CsCd2BO3Cl2 (space group R32) was studied in r2SCAN meta-GGA, where its mean electronic dielectric constant ε_∞ equals 2.415, its mean long-wavelength refractive index equals 1.554 and its birefringence n_∥ − n_⊥ relative to the optic axis equals -0.006.